{"formula": "CoTiF6", "sg": "Fm-3m", "xc": "PBEsol", "density [g/cm³]": 3.201, "mean distance to the nearest neighbour [Å]": 1.889, "lattice constant a [Å]": 7.709, "mean distance from the Co site to its 6 nearest neighbours [Å]": 1.978}
{"formula": "monoclinic VW2ZrC4", "sg": "C2/m", "xc": "MACE-MPA-0 (machine-learned potential)", "volume [Å³ per atom]": 11}
{"formula": "trigonal Ga3PNSb", "sg": "P3m1", "xc": "PBEsol+D3(BJ)", "volume [Å³ per atom]": 19}
{"formula": "triclinic AlLuZnSeTe3", "sg": "P1", "xc": "MACE-MPA-0 (machine-learned potential)", "remark": "without LO-TO splitting", "highest zone-center phonon frequency [cm⁻¹]": 300}
{"formula": "tetragonal Be3Cd2Se5", "sg": "I-4m2", "xc": "PBEsol", "mean electron effective mass [electron masses]": 0.15}
{"formula": "monoclinic Sc4GeAsTe2", "sg": "P2/m", "xc": "PBEsol", "density of states within about 0.2 eV of the Fermi level [states/eV per atom]": 0.327, "shear modulus (Hill average) [GPa]": 48.11, "Young's modulus (Hill average) [GPa]": 119.6, "Poisson's ratio (Hill average)": 0.243, "longitudinal speed of sound in a polycrystal [km/s]": 5.105, "transverse speed of sound in a polycrystal [km/s]": 2.974}
{"formula": "trigonal W3MoSe7Te", "sg": "P3m1", "xc": "rVV10", "shear modulus (Hill average) [GPa]": 32.42, "Young's modulus (Hill average) [GPa]": 79.87, "elastic constant C11 [GPa]": 165.3, "elastic constant C12 [GPa]": 36.87, "elastic constant C13 [GPa]": 14.04}
{"formula": "orthorhombic TaY3O7", "sg": "Cmcm", "case": "(010) biaxial strain, ε = -2%", "xc": "r2SCAN", "lattice constant a [Å]": 7.262, "lattice constant b [Å]": 10.64, "lattice constant c [Å]": 7.322, "density [g/cm³]": 6.569, "mean distance to the nearest neighbour [Å]": 2.080, "shortest distance from Ta to its first shell of neighbours [Å]": 1.969}
{"formula": "Cu3AlGa2Te6", "sg": "P31m", "xc": "PBEsol", "computed band gap [eV]": 0.0}
{"formula": "tetragonal C2HgN2", "sg": "I-42d", "case": "under 4 GPa", "xc": "HSE06+D3", "computed smallest direct gap [eV]": 6.096, "hole mass (harmonic mean over directions) [m_e]": 2.129}
{"formula": "orthorhombic ordered K0.25Cs0.75I", "sg": "Cmmm", "xc": "LDA", "hole mass (harmonic mean over directions) [m_e]": 0.900, "shear modulus (Hill average) [GPa]": 5.60, "Young's modulus (Hill average) [GPa]": 14.89, "Poisson's ratio (Hill average)": 0.328, "longitudinal speed of sound in a polycrystal [km/s]": 2.335}
{"formula": "triclinic Ga2MgSSe3", "sg": "P1", "case": "ε_[001] = +1%, uniaxial", "xc": "r2SCANh", "computed band gap [eV]": 3.1}